{"compound": "CaBa2S3", "space_group": "P-3m1, trigonal", "system": "on the lattice of Ba2SrS3", "method": "PET-OMAD-S (machine-learned potential)", "C44 [GPa]": 29.68, "isotropic Poisson ratio (VRH)": 0.236, "longitudinal sound speed in the polycrystalline material [km/s]": 4.325, "S-wave velocity of the polycrystalline material [km/s]": 2.543, "Debye temperature from elastic constants [K]": 269.8}
{"compound": "NiAgCo2", "space_group": "P4/mmm, tetragonal", "method": "GGA-PBEsol", "net magnetization [Bohr magnetons per atom]": 1.0}